First-principles data

We ran r2SCAN on C2/m β-Ga2O3 with 1.67% V substitution on the Ga sublattice (6.3×10²⁰ dopants/cm³) (neutral dopant in a periodic supercell, site coordinated by 6 O, undoped r2SCAN lattice parameters, without SOC) (remark: not checked against measurements) and found that its centroid of the lowest minority-spin V d-derived conduction-band level above the VBM is 4.63 eV, its bottom of the lowest minority-spin V d level in the conduction band, above the valence band edge is 4.55 eV, its maximum energy of the lowest minority-spin V d-like conduction-band resonance above E_VBM is 4.72 eV, its occupancy of the lowest V d level in the conduction band, minority spin is 0.0 % and its fraction on V of the lowest V d level in the minority-spin conduction band is 78 %.